Simulation summary

Task: estimate the GLLB-SC result for SbTaCl8 (Cmmm) (at 2 GPa).
Answer: mh* (harmonic average over directions) 0.730 m0